1. TS2 for F⁻-mediated Si–N bond cleavage of SiF3–N(SiH3)2 in water, a cluster model of Si₃N₄, 2 further explicit waters, etchant at 1 mol/L, associative path; at this point: Si-O forms: ωB97M-V/SMD//B3LYP-D4 Si-N Wiberg bond order (bond to the leaving group) 0.67, intrinsic atomic orbital charge on the central Si 1.97 e, intrinsic atomic orbital charge on the leaving N -1.34 e, Si-O Wiberg bond order (forming bond) 0.12
2. fourth transition state in the aqueous cleavage of the Si-N bond of Si(NH2)2(OH)-NHSiH3 (a cluster model of silicon nitride) by water, 4 further explicit waters, in pure water, associative path; at this point: H transfer: ωB97M-V/SMD//B3LYP-D4 Si-N Wiberg bond order (bond to the leaving group) 0.39, intrinsic atomic orbital charge on the central Si 1.78 e, intrinsic atomic orbital charge on the leaving N -0.94 e
3. silicon nitride cluster model Si(NH2)3-NH2 in the second intermediate state of its Si–N bond-breaking reaction with aqueous OH⁻, 1 further explicit water, etchant at 1 mol/L, associative path; at this point: adduct: ωB97M-V/SMD//B3LYP-D4 Si-N Wiberg bond order (bond to the leaving group) 0.74, intrinsic atomic orbital charge on the central Si 1.71 e, intrinsic atomic orbital charge on the leaving N -1.06 e, Si-O Wiberg bond order (new bond) 0.56
4. first activated complex in the rupture of the Si–N linkage of Si(NHSiH3)2(NH2)-NH2 (cluster representing silicon nitride) by H2O with the participation of NH3 in the aqueous phase, 3 further explicit waters, etchant at 1 mol/L, associative path; at this point: Si-O forms and H transfer: ωB97M-V/SMD//B3LYP-D4 Si-N Wiberg bond order (bond to the leaving group) 0.64, intrinsic atomic orbital charge on the central Si 1.69 e, intrinsic atomic orbital charge on the leaving N -0.99 e, Si-O Wiberg bond order (forming bond) 0.34